Simulation summary

With HSE, we obtain for a K-on-Hf substitution in HfSiO4 in I4_1/amd (remark: this charge state isn't settled) a nearest-neighbor K-O distance (charge state +1) of 2.25 Å, a K displacement from the ideal lattice site, charge state +1 of 0.16 Å, a nearest-neighbor K-O distance (charge state -1) of 2.28 Å, a K displacement from the ideal lattice site, charge state -1 of 0.21 Å, a nearest-neighbor K-O distance (charge state -2) of 2.32 Å and a K displacement from the ideal lattice site, charge state -2 of 0.06 Å.
Calculations on K on Zn's site in MgZnO2 in Pmc21 (an ordered alloy) with r²SCAN yield a nearest-neighbor K-O distance (charge state 0) of 2.37 Å and a K displacement from the ideal lattice site, charge state 0 of 0.16 Å.
Calculations on a K-on-Mg substitution in MgAl2O4 spinel in Fd-3m with r²SCAN yield a nearest-neighbor K-O distance (charge state 0) of 2.13 Å, a K displacement from the ideal lattice site, charge state 0 of 0.16 Å, a nearest-neighbor K-O distance (charge state -1) of 2.19 Å and a K displacement from the ideal lattice site, charge state -1 of 0.01 Å.
With DD-RSH-CAM, we obtain for K in an interstitial position in ordered Hf0.5Zr0.5O2 in Cmmm (remark: this charge state isn't settled) a nearest-neighbor K-O distance (charge state +1) of 2.26 Å, a nearest-neighbor K-O distance (charge state -2) of 2.26 Å and a nearest-neighbor K-O distance (charge state -3) of 2.27 Å.